HSE06 predicts that Sn4Se3S (R3m) has a total magnetic moment per atom of 0.00 μB per atom.
r2SCAN+rVV10 predicts that Ce4GeTe3 (I4/mmm, tetragonal) has a Wulff shape elongation of 1, a flatness of the Wulff polyhedron of 1, an area-averaged γ of the equilibrium crystal shape (ECS) of 0.753 J m-2 and a formation energy of a 5 nm nanoparticle of -1.321 eV atom⁻¹.
r2SCAN gives the (120) surface of Sc20O19 (I4/m) a r2SCAN molecular adsorption energy of CH4 of -0.15 eV.
r2SCAN predicts that the (021) surface of ordered Hg0.125Zn1.875SiO5 (P1, triclinic) has a surface energy of 0.68 J m-2.
PBEsol predicts that the (110) surface of Al2MgGeN4 (I-42m, tetragonal) has a surface energy of 2.14 J m-2.
r2SCAN gives Ga4GeSb2Te (I-42m, tetragonal) a modulus of elasticity in shear of 34 GPa and a tensile modulus of 84 GPa.
r2SCAN gives Cu2PSe3 (C2/m) a total magnetic moment per atom of 0.00 μB per atom.
HSE06 predicts that MgCa2O3 (P-3m1, trigonal) has a calculated lowest direct bandgap of 6.01 eV, a theoretical density of 3.44 g cm⁻³ and a formation energy ΔEcp relative to the most competing phases of 83 meV per atom.
the study of a defect (r2SCAN, against HSE06's band edges) predicts that a copper-for-zinc substitution in ZnH2C4O4 (C2/c, monoclinic) has a ΔHf of the defect at EF = E_VBM + Eg/2 in its most favorable growth limit of 0.70 eV.
RPBE predicts that the (100) surface of A15 SnMo3 (Pm-3n, cubic) has an energy of hydrogen adsorption with the revised Perdew–Burke–Ernzerhof (RPBE) functional of -0.73 eV, a DFT-RPBE OH adsorption energy of -0.987 eV and a relative adsorption energy Ead(H) − Ead(OH) at the RPBE level of 0.26 eV.
r2SCAN+rVV10 predicts that the (001) surface of InLa4Te3 (I4/mmm, tetragonal) has a surface energy of 0.67 J m-2.
r2SCAN gives SnCdK2O4 (Pmn21, orthorhombic) an optical dielectric constant calculated with r2SCAN of 3.14.
r2SCAN predicts that the (001) surface of Ru2CaAs2 (I4/mmm, tetragonal) has a surface energy of 0.73 J m-2.
r2SCAN+rVV10 predicts that MgBa2Li3Sb4 (P-4m2, tetragonal) has a total magnetic moment per atom of 0.00 μB per atom.
RPBE gives the (011) surface of TaMnAl (Imma) an energy of hydrogen adsorption with the revised Perdew–Burke–Ernzerhof (RPBE) functional of -0.77 eV, an energy of sulfur adsorption with the revised Perdew–Burke–Ernzerhof (RPBE) functional of -2.71 eV and a DFT-RPBE ΔΔE_ads(H − S) of 1.94 eV.
r2SCAN predicts that Hf2Sc3N4 (C2/m, monoclinic) has an E_f of -1.88 eV atom⁻¹.
G0W0 with spin-orbit coupling predicts that Ca2SrO3 (P-3m1, trigonal) has a calculated electronic band gap of 6.00 eV.
HSE06 gives Y2CI2 (P-3m1, trigonal) a calculated electronic band gap of 1.15 eV.
HSE06 predicts that ScSbTe3 (R3m, rhombohedral) has a calculated electronic band gap of 0.93 eV.
r2SCAN predicts that interstitial Cl in Bi2Mg4O9 (P-3c1) has a Cl binding energy (one added atom) of -4.28 eV, a partial atomic volume of a single added Cl atom of 24.1 Å3 and a change in total magnetic moment of the cell on adding one Cl atom of 0.99 μB.
r2SCAN gives perovskite Ni3MgC (remark: the magnetic order is undecided) a total magnetic moment per atom of 0.11 μB per atom.
the study of doping limits (r2SCAN, against HSE06's band edges) gives AgAlTe2 (I-42d) an n-type pinning energy below the CBM of 0.916 eV and a p-type pinning level E_pin − E_VBM of -0.22 eV.
r2SCAN gives the (001) surface of InZnPt6 (P4/mmm, tetragonal) a surface energy of 1.59 J m-2.
HSE06 predicts that double perovskite PtZnLa2O6 has an E_f of -2.30 eV atom⁻¹.
a search for hops corrected in HSE06 (with a learned potential, which alone relaxed some or all structures) gives ZnWO4 (P2/c) a HSE06 migration barrier of interstitial H along the lowest-energy path of 0.862 eV.
r2SCAN+rVV10 gives the (100) surface of C6Te2F12 (P21/c, monoclinic) a surface energy of 0.11 J m-2.
r2SCAN gives the (100) surface of Hf4ON (P21/c, monoclinic) an E_vac − EF of 3.83 eV.
r2SCAN gives the (041) surface of Cu8In7CrSe8S8 (C2) a surface energy of 0.51 J m-2.
r2SCAN+rVV10 gives the (001) surface of ordered InTe0.5S2.5 (P1, triclinic) a surface energy of 0.22 J m-2.
r2SCAN gives Co5Fe2 (C2/m, monoclinic) an E_f of -0.12 eV atom⁻¹.
r2SCAN gives Cu2Gd (Imma, orthorhombic) a modulus of elasticity in shear of 21 GPa and a tensile modulus of 58 GPa.
r2SCAN gives Co2CaP2 (I4/mmm, tetragonal) a total magnetic moment per atom of 0.28 μB per atom.